First-principles data

With DFT-HSE06, we obtain for Li2TlNbO4 [#121] a calculated lowest direct bandgap of 4.348 eV.
Calculations on BaYFe2O5 [#123] with DFT-r2SCAN yield an average DOS within approximately ±0.2 eV of the Fermi level of 0.230 states/eV per atom, an electron spin polarization in an energy window around E_F of -62.40 % and a highest spin moment of any atom of 3.857 μB.